Zr3Ni4Ge4 [Immm] / DFT (PBEsol) / mean atomic volume 14.7 A^3/atom